Calculated properties

F/Si(100)-(2×1) with F-Si-Si-F dimers, etch step F2(g) → F (on a further Si) + F (on the site's neighbour Si and a further Si), with the surface's Si-Si parted (the first reaction of F2 near the C-Si back bond of (*Si)2CF2; once the site has reacted with 1 F2; C in place of the reacting Si atom), supercell cross-section 1.18 nm² by RPBE//r2SCAN+rVV10 (remark: not checked against measurements) -> adsorption energy E_ads before reaction (negative = exothermic) 0.12 eV, energy of reaction (infinitely separated reactants to product) -5.16 eV